We ran ωB97X-D3(BJ) on the Cu + CH3Cl product channel of the gas-phase CuCl + CH3 reaction and found that its Cu–Cl bond distance (reacting bond, first reactant) is 2.08 Å, its Cu-Cl Mayer BO (reacting bond, reactant 1) is 0.94 and its Cu Hirshfeld charge (first reactant) is 0.42 e.
We ran ωB97X-D3(BJ) on the reactant adduct in the vapor-phase protolysis step CuCl + HI → CuI + HCl (total electron spin 0) and found that its Cu-Cl internuclear distance for the bond broken in going from reactants to products is 2.09 Å, its Mayer bond order of the Cu–Cl bond broken in the reaction is 0.97, its H-I internuclear distance for the bond broken in going from reactants to products is 1.61 Å, its Mayer bond order of the H–I bond broken in the reaction is 0.96, its r_Cu–I (bond formed during the reaction) is 2.46 Å and its Mayer bond order for the copper–iodine bond established in the course of the reaction is 0.63.
We ran ωB97X-D3(BJ) on the transition state of the gas-phase abstraction CuCl + CH3 → Cu + CH3Cl (doublet path) and found that its length of the Cu-Cl bond being cleaved is 2.19 Å, its Mayer bond order (MBO) of the Cu–Cl bond being broken is 0.73, its d(C–Cl) of the forming bond is 2.21 Å and its Mayer's bond order for the nascent carbon-chlorine bond is 0.41.
We ran ωB97X-D3(BJ) on the gas-phase ligand exchange Cu(iPr-amd) + AlCl3 → CuCl + Al(iPr-amd)Cl2 (iPr-amd: N,N'-diisopropylacetamidinate) and found that its Cu-Cl bond length in the first product (bond formed by the reaction) is 2.08 Å, its MBO(Cu–Cl) for the new bond in the first product is 0.94, its first product's Hirshfeld charge on copper is 0.42 e, its r(Al–N) for the bond formed in the second product is 1.89 Å, its Mayer's bond order for the new aluminum-nitrogen bond in the second-listed product is 1.50 and its Hirshfeld partial charge q(Al) in the second product is 0.44 e.
We ran ωB97X-D3(BJ) on the gas-phase ligand exchange Cu(iPr-amd) + Al(CH3)2Cl → CuCl + Al(iPr-amd)(CH3)2 (iPr-amd: N,N'-diisopropylacetamidinate) and found that its Cu-Cl bond length in the first product (bond formed by the reaction) is 2.08 Å, its MBO(Cu–Cl) for the new bond in the first product is 0.94, its first product's Hirshfeld charge on copper is 0.42 e, its r(Al–N) for the bond formed in the second product is 1.94 Å, its Mayer's bond order for the new aluminum-nitrogen bond in the second-listed product is 1.30 and its Hirshfeld partial charge q(Al) in the second product is 0.47 e.
We ran ωB97X-D3(BJ) on gaseous CuCl(OH) (name: chloro(hydroxo)copper) and found that its Cu–Cl interatomic distance is 2.064 Å, its Cu–O interatomic distance is 1.745 Å and its Cl–Cu–O angle is 178 deg.
We ran PBE0-D3(BJ) on gaseous CuCl(N2) and found that its d(Cu-Cl), centre to ligand is 2.049 Å, its d(Cu-N), centre to ligand is 1.804 Å, its IAO atomic charge at the Cu centre is 0.65 e and its QTAIM atomic charge q(Cu) at the central atom is 0.66 e.
When the gas-phase ligand-exchange reaction CuCl + SiH(CH3)3 → CuH + SiCl(CH3)3 is calculated with ωB97X-D3(BJ), the Cu–Cl bond distance (reacting bond, first reactant) is 2.08 Å, the Cu-Cl Mayer BO (reacting bond, reactant 1) is 0.94, the Cu Hirshfeld charge (first reactant) is 0.42 e, the r(Si-H) for the reacting bond of reactant 2 is 1.49 Å, the MBO of the reacting Si–H bond in reactant 2 is 0.94 and the Hirshfeld atomic charge q(Si) in the second reactant is 0.36 e.
When the transition state of the gas-phase abstraction CuCl + H → Cu + HCl (via the spin-doublet route) is calculated with ωB97X-D3(BJ), the length of the Cu-Cl bond being cleaved is 2.31 Å, the Mayer bond order (MBO) of the Cu–Cl bond being broken is 0.57, the d(H–Cl) of the forming bond is 1.68 Å and the Mayer's bond order for the nascent hydrogen-chlorine bond is 0.38.
We ran ωB97X-D3(BJ) on the gas-phase ligand exchange CuCl + AlH3 → CuH + AlH2Cl and found that its Cu–Cl bond distance (reacting bond, first reactant) is 2.08 Å, its Cu-Cl Mayer BO (reacting bond, reactant 1) is 0.94, its Cu Hirshfeld charge (first reactant) is 0.42 e, its r(Al-H) for the reacting bond of reactant 2 is 1.59 Å, its MBO of the reacting Al–H bond in reactant 2 is 0.95 and its Hirshfeld atomic charge q(Al) in the second reactant is 0.49 e.
We ran ωB97X-D3(BJ) on the Cu + SiH3Cl product channel of the gas-phase CuCl + SiH3 reaction and found that its Cu–Cl bond distance (reacting bond, first reactant) is 2.08 Å, its Cu-Cl Mayer BO (reacting bond, reactant 1) is 0.94 and its Cu Hirshfeld charge (first reactant) is 0.42 e.
When the transition state for the gas-phase ligand-exchange reaction CuCl + SiH2I2 → CuI + SiH2ClI (reaction path with spin multiplicity 1) is calculated with ωB97X-D3(BJ), the length of the Cu-Cl bond being cleaved is 2.10 Å, the Mayer bond order (MBO) of the Cu–Cl bond being broken is 0.84, the length of the Si-I bond being cleaved is 3.50 Å, the Mayer bond order (MBO) of the Si–I bond being broken is 0.17, the d(Cu–I) of the forming bond is 2.35 Å and the Mayer's bond order for the nascent copper-iodine bond is 1.02.
We ran ωB97X-D3(BJ) on gaseous CuCl(CNMe)⁻ (doublet, anion of: chloro(methyl isocyanide)copper) and found that its Cu–Cl interatomic distance is 2.159 Å, its central atom–ligand distance d(Cu–C) is 1.847 Å and its C–Cu–Cl angle is 178 deg.
We ran ωB97X-D3(BJ) on gaseous CuCl(C2H4)⁺ (doublet, cation of: chloro(ethylene)copper) and found that its Cu–Cl interatomic distance is 2.069 Å, its central atom–ligand distance d(Cu–C) is 2.184 Å and its C2H4-Cu-Cl angle is 167 degrees.
We ran ωB97X-D3(BJ) on the gas-phase adduct of CuCl with Si2Cl6 preceding the silylation step that forms Cu(SiCl3) and SiCl4 (total electron spin 0) and found that its Cu-Cl internuclear distance for the bond broken in going from reactants to products is 2.10 Å, its Mayer bond order of the Cu–Cl bond broken in the reaction is 0.96, its distance between the two Si atoms of the breaking bond is 2.31 Å, its Mayer bond index of the scissile Si–Si bond is 0.89, its r_Cu–Si (bond formed during the reaction) is 3.05 Å and its Mayer bond order for the copper–silicon bond established in the course of the reaction is 0.06.
When the transition state of the gas-phase abstraction CuCl + SiCl3 → Cu + SiCl4 (via the spin-doublet route) is calculated with ωB97X-D3(BJ), the length of the Cu-Cl bond being cleaved is 2.34 Å, the Mayer bond order (MBO) of the Cu–Cl bond being broken is 0.44, the d(Si–Cl) of the forming bond is 2.25 Å and the Mayer's bond order for the nascent silicon-chlorine bond is 0.77.